Computed values

Task: estimate the DFT (PBE) result for La2CdS4 [I-42d].
Answer: volume 23.9 Å³/atom